With r2SCAN meta-GGA, we obtain for Zr<sub>2</sub>NS (#194) a crystal density of 6.33 g/cm^3, a formation energy with respect to competing phases of 75 meV per atom and a total DOS at the Fermi energy of 0.38 per eV per atom.